r2SCAN predicts that MgMnGeO5 (C2/c) has a net magnetic moment of 0.37 μB per atom. PBE predicts that CdHgSTe (#160) (-1.5% biaxial strain in the (0001) plane) has a volume of 30.8 Å³ per atom.